K3Na3Bi2 (P-3m1) / r2SCAN+rVV10, Reuss's bound at 300 K / Reuss-averaged bulk modulus B_R at 300 K (r2SCAN+vdW) 13.8 GPa